DFT results

We ran PBE0-D3(BJ) on r²SCAN+rVV10 geometries on the reaction Ga-O + H2 → Ga-H + H-O of one molecule with one Ga-O bond in Ga2O3 glass (lowest value found among bonds of this type) (remark: the same calculation in r2SCAN+rVV10 missed its lab check on reaction energies; a learned potential made the glass; the search is unsure in glasses with a metal; reducing the cations instead may be far more favourable; the attacked bond doesn't fully break) and found that its ΔE_rxn (vs. free molecule + empty glass, negative = favourable) is -0.69 eV.

We ran ωB97M-V/SMD//B3LYP-D4 with 12 explicit outer waters on the aqueous-phase ligand exchange [Fe(C3H2O4)(H2O)4] + C3H2O4²⁻ → [Fe(C3H2O4)2(H2O)2]²⁻ + 2 H2O (ligand, in any protonation state: malonate) (remark: this method missed its lab check; the method's mean absolute error on like measurements is 2.5 log units) and found that its base-10 logarithm of the binding constant K at 25 °C is 4.5 and its ΔrG° at 25 °C is -25.7 kJ mol⁻¹.

When an oxygen–zirconium divacancy (V_O–V_Zr) in ordered Hf0.5Zr0.5O2 in Pc (O site, 2 Hf + 1 Zr neighbours at a mean 2.11 Å, net moment 1 μB at charge +1 and 0 μB at charge 0, metastable form at charge 0) is calculated with HISS + one-dimensional multiphonon theory with HSE06 coupling (remark: the host also self-traps holes; from an extrapolated curve; near or past the s-wave limit, so it only shows fast capture; such values missed their lab check badly, and real capture can be far faster), the direct MPE hole capture cross section at room temperature (initial charge 0) is 1.3e-14 cm².

When an O atom (bonded to 2 In and 1 Ga; 3.47 Å from the defect) at interstitial H (charge +1; as a hydroxyl; nearest metals In at 2.5 Å, Ga at 2.5 Å, Ga at 2.7 Å, Ga at 3.1 Å and Ga at 3.1 Å) in amorphous indium-gallium oxide (1:1 In:Ga) is calculated with HSE06 on r²SCAN geometries (remark: such values missed their lab check; a learned potential made the glass; includes a lasting rearrangement of the glass), the C_Q (e²qQ/h) of ¹⁷O is 5.20 MHz.

We ran DFT (r2SCAN) on an added Ti atom in Ni2Si in Pnma (having taken the site of one Ni, which it pushed off) and found that its Bader charge on Ti is 1.44 e, its local magnetic moment on Ti is 0 Bohr magnetons, its defect relaxation volume is 24.8 Å^3, its minimum Ti-Si distance is 2.52 angstrom and its minimum Ti-Ni distance is 2.59 angstrom.

We ran rev-vdW-DF2 on the elementary step CF3C(O)CHC(CF)O* → CF2C(O)CHC(CF)O* + F* on the Al/Cu-terminated η2-CuAl(001) surface, with cell axes ordered b < c < a (remark: not checked against measurements) and found that its reaction energy for separately adsorbed reactants and products is -1.53 eV.

We ran rev-vdW-DF2//r²SCAN+rVV10 on the reaction O-Ni(C5H5)* + NH3 → O-Ni(NH2)* + CpH (co-reactant's ligand exchange; following O-H* + NiCp2 → O-Ni(C5H5)* + CpH; the grafted Ni is bonded to one O of the surface) on α-cristobalite SiO2(101) terminated by 4.9 non-geminal single silanol groups per nm² (lateral cell area of 1.63 nm²) (remark: not checked against measurements) and found that its reactant adsorption energy (negative if bound) is -0.88 eV, its reaction energy with both reactants and products at infinite separation is 1.43 eV, its reaction energy at the most stable site found, from separated reactants to separated products is 1.22 eV, its reaction energy from separated reactants to adsorbed products, before desorption is 0.56 eV and its energy cost of desorbing the gaseous product from the surface is 0.87 eV.

We ran DD-PBE0 on HSE06 geometries on a Bi-vacancy complex (Bi_Ge–V_Ge) in germanium (at the measured lattice, charge -2, spin 1/2, about Cs symmetry, nucleus: Ge with 4 Ge at 2.45 to 2.48 Å, 4.26 Å from the atom with the most spin, mean of 2 alike) (remark: probably depends on the cell's size; sensitive to the k-mesh) and found that its ∫(ρ↑ − ρ↓) dV over the atom's Voronoi cell is 0.029 electrons.

We ran r²SCAN+rVV10 on the reaction Si-O + CH3OH → Si-OCH3 + H-O of one molecule with one Si-O bond in p-OSG (SiCOH) with 2 CH3 per 3 Si (cell composition Si27C18O45H54) (at the top of the reaction barrier for one typical 1.61 Å bond, first shell of attacked Si: 4 O, of departing O: 2 Si, starting angle at O 143°) (remark: the glass is a bond-switching model; the highest of 2 saddles) and found that its Bader charge on Si at the site of attack is 3.26 e, its Bader charge on the leaving O atom is -1.44 e, its QTAIM charge of the molecule's O atom is -1.38 e and its partial charge (Bader) on the transferred H is 0.64 e.

We ran DFT-PBEsol on randomly placed Mo atoms on W sites in W in Im-3m (25.0 per 100 lattice sites) and found that its density ρ is 17.4 g/cm3 and its ΔV/V0 vs. the defect-free crystal with equal site count (uncertainty ≥ 0.5 percentage points) is -0.6 %.

When Int-1 on the aqueous F⁻ pathway breaking the Si-O bond of the cluster SiF3-OSiH3 (model of SiO2) (4 further explicit waters, etchant at 1 mol/L, associative path; at this point: adduct) is calculated with ωB97M-V/SMD//B3LYP-D4, the Si-O WBO (bond to leaving group) is 0.68, the intrinsic atomic orbital (IAO) charge on the Si center is 2.04 e and the net atomic charge of the leaving O from IAO population analysis is -1.02 e.

When the reaction Si2Cl6* → SiCl2SiCl3* + Cl* on Si-terminated PtSi(011) (axes b < a < c) precovered with 3.8 CH3 per nm² (lateral cell area: 1.58 nm²) is calculated with harmonic transition-state theory on optB88-vdW//rev-vdW-DF2 (remark: the same calculation in rev-vdW-DF2 missed its lab check on clean surfaces' barriers; DFT didn't follow the whole path; may be too fast, as any rise to the separated fragments isn't counted), the log10 of the forward rate constant in s⁻¹ at 200 °C is 7.1, the log10 of the forward rate constant in s⁻¹ at 300 °C is 7.9, the log10 of the forward rate constant in s⁻¹ at 400 °C is 8.5 and the log10 of the reactive uptake coefficient at 300 °C, excluding site blocking by the layer is -2.4.